| compound | symmetry | case | theory | energy relative to the P-3m1 order with 18% unlike pairs [meV/atom] |
|---|---|---|---|---|
| trigonal Mo2CrRuN4 | P3m1, trigonal | P3m1 chemical order, 9% hetero-pairs | PET-OMat-S (machine-learned potential) | 75.51 |